Simulation summary

[r2SCAN] Co1 Ni1 Si4 (No. 166): elastic shear modulus = 87.7 GPa, elastic modulus = 228 GPa
[r2SCAN] C1 Pb1 Th2 (No. 166): ΔHf = -0.50 eV atom⁻¹